Calculated properties

| compound | space group | case | method | valence band maximum below the vacuum level [eV] | observed |
|---|---|---|---|---|---|
| zincblende HgSe(110) slab | - | 20.0 Å thick film | PBE | 5.29 | HgSe (F-43m): ionisation energy 5.8 eV (photoelectric threshold) |
| InGaAlAs3 | Imm2 | (100) surface, 8.2 Å film | PBEsol | 5.01 | - |
| BP | P$\bar{6}$m2 | freestanding sheet, 1 layer thick | rev-vdW-DF2 | 5.24 | - |
| rocksalt CaSe(001) slab | Fm$\bar{3}$m | 11.8 Å thick film | HSE06@PBE | 5.36 | - |
| 4H-SiC(10$\bar{1}$0) slab | - | slab thickness 8.0 Å, H-passivated | PBE+D3 | 5.02 | - |
| Mg2AsCl | R3m | (11-20) surface, 6.5 Å film | PBEsol | 4.63 | - |
| Sn$_{2}$Si$_{3}$C$_{4}$Ge(11$\bar{2}$0) slab | P3m1 | 3.4 Å thick film | PBE | 4.70 | - |
| Cd2Zn3S5 | R3m | (11-20) surface, 5.9 Å film | PBEsol | 6.11 | - |